Computed values

We ran PET-MAD-S 1.6 (machine-learned potential) on BiSrBaF (No. 129) and found that its cell volume per atom is 32.8 Å³ per atom.

We ran PET-MAD-S 1.6+D3(BJ) (machine-learned potential) on orthorhombic SiS2 (+3% uniaxial strain parallel to [100]) and found that its softest optical mode frequency at q = 0 (negative if unstable) is 72.36 1/cm.

When Cd6Ni3RhCo2 (No. 71) is calculated with HSEsol, the average DOS within approximately ±0.4 eV of the Fermi level is 0.342 states/eV per atom, the spin polarization ratio near the Fermi energy is -3.88 % and the maximum atom-resolved spin moment is 1.952 μ_B.

When stannite Cu2CdSiTe4 (I-42m) is calculated with B3LYP+SOC, the softest optical mode frequency at q = 0 (negative if unstable) is 48.17 1/cm.

When RhScLiSb (No. 216) is calculated with PBEsol, the cell volume per atom is 16.1 Å³ per atom.

When Y3Ag4InO8 (R-3m) is calculated with MACE-MPA-0 (machine-learned potential), the formation energy from the elements is -2.07 eV atom⁻¹.

We ran PBEsol on ordered Cd0.75Hg0.25Te (No. 160) (at 1 GPa) (remark: without LO-TO splitting) and found that its highest-frequency Γ mode without LO–TO splitting is 160 1/cm.

We ran PBEsol on SnCdSeTe (Pm) (on the lattice of SnGeSeTe) and found that its softest optical mode frequency at q = 0 (negative if unstable) is 30.27 1/cm.